Calculated properties

initially bare MgO(100), after adsorbing 11.4 HF per nm², 1.41 nm² cell
functional: r2SCAN+rVV10
remark: a rebuilt layer, which a real surface needn't reach; from a provisional projection
initial mean ICOHP of the O–Mg back bonds that survive modification, for surface O that ends up lifted and bonded to 1 added H: -1.41 eV
average ICOHP(O–Mg) after modification over the back bonds that remain intact for a lifted surface O bound to 1 added H: -1.36 eV